HfZrNb2Se8 in P2/m was studied in BLYP (remark: doubtful: it includes the strain energy of another functional's geometry), where its energy of formation equals -0.61 eV/atom.